Crystal; Case; Functional; Remark; Result
Si(100)-2×1 saturated with coadsorbed NH₂ and H (one pair per dimer, all NH₂ on one side of the row); reaction NH2* + aniline → NHPh* + NH3 (surface group's replacement), computational cell spanning 1.18 nm^2; transition-state theory on r2SCAN+rVV10; not checked against measurements; "log_10 k(100 °C) for barrier crossing by the adsorbed reactant (k in s⁻¹) -5.8; log_10 k(200 °C) for barrier crossing by the adsorbed reactant (k in s⁻¹) -2.0; log_10 k(300 °C) for barrier crossing by the adsorbed reactant (k in s⁻¹) 0.4; log_10 k(400 °C) for barrier crossing by the adsorbed reactant (k in s⁻¹) 2.1"
OH-terminated α-cristobalite SiO₂(101) with 4.9 OH nm⁻² as single silanols; "reaction O-GaMe2* + NH2 → O-GaMe(CH2)* + NH3 (hydrogen abstraction by a radical; following O-H* + GaMe3 → O-GaMe2* + CH4; the grafted Ga is bonded to one O and one OH of the surface), computational cell spanning 1.63 nm^2"; transition-state theory on rev-vdW-DF2//r2SCAN+rVV10; "not checked against measurements; a lower path may exist; depends by tenths of an eV on whether the radical is hydrogen-bonded; depends on whether the radical takes a hydrogen bond"; "log_10 k(300 °C) for barrier crossing by the adsorbed reactant (k in s⁻¹) 8.9; log_10 k(400 °C) for barrier crossing by the adsorbed reactant (k in s⁻¹) 9.4"